DFT results

the aqueous cleavage of the Si-N bond of SiF2-NH in the ring SiF2NH(SiH2NH) (a cluster model of silicon nitride) by acid hydrolysis with H3O⁺, 3 further explicit waters, etchant at 1 mol/L, direct path with no adduct | ωB97M-V/C-PCM//B3LYP-D4 (remark: this method missed its lab check; no saddle was found, so a constrained structure stands in for it) | ΔG‡ relative to separated reactants (Si-O forming, Si-N breaking, H transfer, 25 °C) 35.4 kJ mol⁻¹